First-principles data

the loss of O⁻ from SiOF on gas-phase electron attachment to leave neutral SiF was studied in CCSD(T)//ωB97X-D3(BJ) (remark: not checked against measurements), where its thermochemical threshold energy at 0 K equals 4.23 eV.

Within r2SCAN-D4/SMD//B3LYP-D4, the aqueous cleavage of the Si-N bond of Si(NH2)2(OH)-NHSiH3 (a cluster model of silicon nitride) by HF2⁻ (3 further explicit waters, etchant at 1 mol/L, associative path) (remark: this method missed its lab check; probably overstates the barrier, as another protonated group would leave first; ωB97M-V's Si-N barriers are far below those from measured etch rates) is found to have a Gibbs energy barrier at 25 °C (largest rise from the reactants or any minimum reached first) of 72.7 kJ/mol and a log10 of the Eyring rate per bond in s⁻¹ (25 °C, 1 mol/L of etchant) of 0.1.

Within rev-vdW-DF2//r2SCAN+rVV10, the reaction O-H* + SiMe3(NC4H8) → O-SiMe3* + pyrrolidine (first ligand exchange) on hydroxylated (101) surface of α-cristobalite SiO₂, 4.9 OH nm⁻², all single silanols (1.63 nm² surface cell) (remark: r2SCAN+rVV10 missed its lab check on barriers; a higher saddle may lie on the way; a lower path may exist) is found to have an activation barrier (from the adsorbed state) of 0.50 eV and a transition-state energy (relative to the separated reactants) of -0.51 eV.

vacant O site near the boundary between Al₂O₃ and Al₀.₂₅Ga₀.₇₅N(0001) (3.0 Å deep in a-Al₂O₃ on Ga-face Al₀.₂₅Ga₀.₇₅N (0001), interface 1, 4 Al neighbours) was studied in hybrid DFT (HSE06) (remark: one site in one model; this method missed its lab check), where its transition level above valence band of Al0.25Ga0.75N (+1/0) equals 3.35 eV, its transition level below conduction band of Al0.25Ga0.75N (+1/0) equals 0.37 eV, its transition level above valence band of amorphous Al2O3 (+1/0) equals 3.82 eV and its transition level below conduction band of amorphous Al2O3 (+1/0) equals 1.62 eV.

Within DFT (r2SCAN), cobalt impurity at the CSL Σ5 (310)[001] symmetric tilt boundary in fcc copper (one segregated atom for every 0.81 nm² of boundary) (remark: this method missed its lab check) is found to have a segregation energy from a substitutional site in bulk Cu (negative if bound) (most stable site) of -0.10 eV.

Si(OH)₂F-CH₃(aq) (initial state, bond at the dash not yet attacked) was studied in B3LYP-D4/C-PCM, where its Si-C distance (bond to the leaving group) equals 1.829 Å.

Within r2SCAN+rVV10, the reaction Mo(PhEt)2 → C16H19Mo* + H* (by C-H scission; Mo(PhEt)2 = bis(ethylbenzene)molybdenum) at a full inhibitor layer of 3-hexyne (bound by hexyne → C6H9* + ½ H2; 3.3 per nm²), less one molecule per cell, on Mo(110) (clean surface) (1.54 nm² supercell) is found to have a Bader charge of the reacting Mo atom at the transition state of 0.17 e, a Bader charge of the reacting C atom at the transition state of -0.27 e and a Bader charge of the reacting H atom at the transition state of -0.21 e.

Within HSE06 on r2SCAN geometries (VASP), interstitial H at the extrinsic stacking fault on (111) in GaAs (F-43m) (charge +1, relative to its lowest site in the bulk on the polar fault's lower-energy side) (remark: not checked against measurements; uncertain by about 0.005 eV from the potential step across the fault) is found to have a site energy (1.6 Å from the fault's middle towards the cation face, beside 1 As) of -0.008 eV and a site energy (3.4 Å from the fault's middle towards the cation face, beside 1 As) of -0.050 eV.

carbon-doped InAs (F-43m) with a dopant concentration of 2.8×10²⁰ atoms/cm³ (1.56% of the arsenic replaced) (ordered array of charge-neutral dopants, undoped lattice constants from r2SCAN+rVV10) was studied in DFT (r2SCAN) (remark: not checked against measurements), where its change from spin-orbit coupling in the Fermi level's depth in the band (undoped host with as many holes in rigid bands) equals 0.083 eV.

GaN (P63mc) at a doping level of 2.7×10²¹ cm⁻³ (6.25% substitution of N by O) (periodic neutral impurities, r2SCAN lattice of the undoped host, spin-orbit coupling neglected) was studied in TASK on r2SCAN geometries (remark: not checked against measurements), where its Fermi level above the conduction band edge (undoped host with as many electrons in jellium) equals 1.920 eV.

O_1 on W(110) was studied in RPBE (remark: the same calculation in r2SCAN+rVV10 missed its lab check on barriers), where its hopping diffusion barrier in the easiest direction equals 0.437 eV.

one absorbed water molecule (undissociated or split into a hydroxyl pair) in an amorphous oxide with cation ratio In:Ga:Zn = 1:1:2 (at a site beside a void where it rests at charge 0 as two hydroxyls, with O bonded to Ga at 1.85 Å, Zn at 2.07 Å, and O bonded to Zn at 2.03 Å, In at 2.19 Å, Zn at 2.44 Å, Fermi level at the conduction band minimum, against water vapour) was studied in hybrid DFT (HSE06) (remark: a learned potential made the glass; not checked against measurements, and a related check on crystals missed; without dispersion; one site in one model), where its formation energy (charge 0) equals -1.00 eV.

A Cl interstitial defect (Clᵢ) in B-Ta₂O₅ (C2/c, #15) was studied in DD-RSH-CAM (remark: a lower state may be missing; this method missed its lab check), where its transition level above valence band (+1/-1) equals 3.40 eV and its transition level below conduction band (+1/-1) equals 2.25 eV.

missing O atom near the interface of amorphous Al₂O₃ with amorphous InGaZnO₄ (d = 6.6 Å from interface 2 into a-InGaZnO₄, first shell 2 Ga / 1 In / 1 Zn, EF = EV (a-InGaZnO₄), μ ref. O₂ molecule) was studied in DFT (r2SCAN) (remark: one site in one model; a lower structure may be missing; not checked against measurements), where its formation energy (charge +2) equals -0.03 eV.

The reaction SiH3Me → SiH2Me* + H* (SiH3Me = methylsilane) on amorphous Al₂O₃ surface bearing 7.2 OH groups per nm² (1.11 nm² slab cell, gas phase at 10 Pa) was studied in transition-state theory on ωB97M-V//r2SCAN+rVV10 (remark: r2SCAN+rVV10 missed its lab check on sticking probabilities; includes a surface proton's move; one patch of a glass that a learned potential made; the slab has a lower form; with estimated vibrations), where its log10 of the rate constant of the reaction from the adsorbed state in s⁻¹ (250 °C) equals -0.3.

Within DFT (r2SCAN), an O atom (bonded to 3 In; 2.78 Å from the defect) at an O vacancy (charge 0; the missing O was bonded to 2 In and 1 Ga; nearest metals In at 1.7 Å, In at 1.9 Å, Ga at 2.3 Å, In at 3.3 Å and In at 3.7 Å) in amorphous 3:1:2 indium-gallium-zinc oxide (remark: not checked against measurements; a learned potential made the glass; it may ionize in a larger cell; with the core hole its sign may differ) is found to have an initial-state O 1s binding-energy shift (relative to its element's mean in the defect-free film) of -0.59 eV and an initial-state O 1s binding-energy shift (relative to the same atom without the defect) of -0.15 eV.